{"compound": "diffusion of the interstitial O along the coincidence interface of Si-terminated CoSi2(111) with Ta-terminated WC-type TaN(0001)", "system": "surface cell ratio 7:12, misorientation 10.9°, ε1 = -2.2% and ε2 = -2.2% in TaN", "method": "RPBE", "remark": "the same calculation in r2SCAN missed its lab check; an idealized interface", "segregation energy from the same defect in bulk CoSi2 (negative if bound) [eV]": -1.48}
{"compound": "diffusion of the interstitial C along the coincidence interface of Si-terminated CoSi2(111) with Si-terminated 3C-SiC(111)", "system": "surface cell ratio 9:13, misorientation 13.9°, ε1 = 1.5% and ε2 = 1.5% in SiC", "method": "DFT-r2SCAN", "remark": "this method missed its lab check; an idealized interface; the defect's lowest form includes an antisite, and might come apart; some host atoms leave their sites in the lowest form", "segregation energy from the same defect in bulk CoSi2 (negative if bound) [eV]": -2.00}